Simulation summary

formula & system & functional & remark & segregation energy from a substitutional site in bulk CuAl2 (negative if bound) [eV] \\
\hline
Ni replacing Al at the Σ5 (310) symmetric tilt boundary about [001] in the θ phase CuAl2 & segregation site: most open Al, boundary area per solute atom = 0.91 nm² & r2SCAN meta-GGA & not checked against measurements; the solute relaxes over 1 Å off that site & -0.61 \\